r2SCAN+rVV10 gives a v_S (q = 0) center (next to 1 Al, 2 Cr and 1 Mn) in Mn₂Cr₃AlS₈ (R-3m, #166) (simulation box of 28 atoms) a total magnetization of the cell of 2 Bohr magnetons and a maximum atom-resolved spin moment of 4.648 Bohr magnetons.
vdW-DF-cx predicts that the (101) surface of CuInSn (P42/mmc) (14.6 Å film) (remark: doubtful) has a mean density of states in a window of roughly ±0.2 eV centred on E_F of 0.378 states/eV per atom.
AM05 gives Hf₆N₅ (C2/m, #12) (remark: doubtful: it includes the strain energy of another functional's geometry) a formation enthalpy of -1.88 eV atom⁻¹.
r²SCAN gives Hf2CBi (P63/mmc) a cell volume per atom of 18.1 Å^3/atom.
OFR2 gives TiFe₃Al₂ (P4/mmm, #123) (remark: doubtful: it includes the strain energy of another functional's geometry) a formation enthalpy of -0.36 eV atom⁻¹.
HSE12+SOC predicts that the (110) surface of MgYAuAg (F-43m) (9.7 Å film) has a computed VBM–CBM gap of 0.00 eV.
HSE predicts that the (11-20) facet of BaLa₃ (R-3m, #166) (11.2-Å-thick slab) has a computed VBM–CBM gap of 0.00 eV.
vdW-DF predicts that the (10-10) facet of TiNb₂C (P6₃/mmc, #194) (13.3-Å-thick slab) has a mean density of states in a window of roughly ±0.2 eV centred on E_F of 1.158 states/eV per atom.